compound, space group, system, method, E_surf [J/m^2]
HgZn3STe3, P3m1, "(11-20) surface, 6.4 Å film", GGA-PBEsol, 0.2